DFT results

HfPdCu (#129)
functional: optB88-vdW
density of states within about 0.4 eV of the Fermi level: 0.344 states/eV per atom

Pd3Cu5 (#65), neutral V_Pd (next to 8 Cu and 4 Pd), 32-atom supercell
functional: r2SCAN
density of states within about 0.4 eV of the Fermi level: 0.417 states/eV per atom

Hf2AsP (#166), W_Hf, site fraction 1/32
functional: SOGGA
density of states within about 0.4 eV of the Fermi level: 0.383 states/eV per atom

ZrTiPt2Pd4 (#123)
functional: MS-B86bl
remark: doubtful: the average over energy may be far from the value at the Fermi level itself, and can even change the other way
density of states within about 0.4 eV of the Fermi level: 0.433 states/eV per atom

Ge2SiC (#160), Ga_Si (next to 3 C and 1 Si), 12.5% Ga substitution
functional: PBEsol
density of states within about 0.4 eV of the Fermi level: 0.150 states/eV per atom

ScNiCuSn (#216)
functional: LAK
density of states within about 0.4 eV of the Fermi level: 0.378 states/eV per atom

SrSi2 (#166), K_Sr, site fraction 1/8
functional: PBEsol
density of states within about 0.4 eV of the Fermi level: 0.218 states/eV per atom

SrAg2Al3 (#191), neutral Xe_i, 36-atom supercell
functional: HSE06
density of states within about 0.4 eV of the Fermi level: 0.252 states/eV per atom

Hf5Zr2C3N4 (Cm), Bi substituting for Zr (next to 3 C and 3 N), 1 in 6
functional: HSE06
density of states within about 0.4 eV of the Fermi level: 0.189 states/eV per atom

orthorhombic FeB4
functional: TPSS
density of states within about 0.4 eV of the Fermi level: 0.350 states/eV per atom

TaWGe (#157), vanadium at the tantalum position, site fraction 1/9
functional: r2SCAN
density of states within about 0.4 eV of the Fermi level: 0.401 states/eV per atom

monoclinic 1T'-WTe2
functional: HSE06+D3(BJ)
density of states within about 0.4 eV of the Fermi level: 0.143 states/eV per atom